Calculated properties

Within HSE06, a neutral Cu-on-Pd antisite defect in intermetallic CaLaPdCu (#216) (32-site supercell) is found to have a density of states within about 0.4 eV of the Fermi level of 0.532 states/eV per atom.

A (101)-oriented surface of rubidium manganese phosphide (RbMnP) (#129) (14.5 Å slab) was studied in r2SCAN (remark: doubtful), where its net moment equals 0.83 μB per atom.

Within PBEsol, an intermetallic Mg5Bi(10-10) slab (#155) (9.6 Å slab) is found to have a density of states within about 0.2 eV of the Fermi level of 0.514 states/eV per atom.

A (110)-oriented surface of strontium nitride (SrN) (#12) (9.0 Å slab) was studied in optB88-vdW, where its density of states within about 0.2 eV of the Fermi level equals 0.705 states/eV per atom.

Within LDA, P-site Ge (site 3 of 4) in indium gallium phosphide (In3GaP4) (#6) (substituted fraction x = 1/16) is found to have a theoretical gap between filled and empty levels of 0.000 eV.

Within r2SCANh, cadmium zinc oxide (CdZnO2) (#156) is found to have a theoretical widest gap near the Fermi level of 1.019 eV and a theoretical gap between filled and empty levels of 1.019 eV.

yttrium ruthenium antimonide (Y6RuSb2) (#189) was studied in r2SCAN, where its density of states within about 0.4 eV of the Fermi level equals 0.930 states/eV per atom.

intermetallic RhNi3 (#59) was studied in PBEsol+DMFT, where its largest lasting moment of a d shell in the paramagnet equals 0.297 μB, its largest instantaneous moment of a d shell equals 1.239 μB and its mass enhancement of the quasiparticles equals 1.843.

Within r2SCAN+SOC, a neutral Ba interstitial in Ba2MgZn3Ga4 (P-4m2) (30-atom cell) is found to have a density of states within about 0.4 eV of the Fermi level of 0.407 states/eV per atom.

an intermetallic Sr3In2Sn2(010) slab (#71) (9.8 Å slab) was studied in r2SCAN, where its mean distance to the nearest neighbour equals 3.081 Å, its distance between the film's outermost nuclei equals 7.522 Å and its shortest distance between two atoms equals 2.795 Å.

Within HSE06, the (110) surface of BaScAgS2Se (Cmcm) (11.5 Å film) is found to have a theoretical band gap of 2.43 eV.

intermetallic Ba2Mg4In3Ga (#115) was studied in HISS, where its density of states within about 0.4 eV of the Fermi level equals 0.518 states/eV per atom.